First-principles data

Task: estimate the HSE06 on r2SCAN geometries result for a Ga atom (bonded to 4 O; 3.26 Å from the defect) at an O vacancy holding one H (charge +1; as H on metal; the missing O was bonded to 2 In and 1 Ga; nearest metals Ga at 1.9 Å, In at 2.4 Å, In at 2.9 Å, Zn at 3.3 Å and Zn at 4.0 Å) in underdense amorphous InGaZnO4 of density 4.75 g/cm³ (remark: such values missed their lab check; a learned potential made the glass).
Answer: NQCC C_Q for Ga-71 -20.5 MHz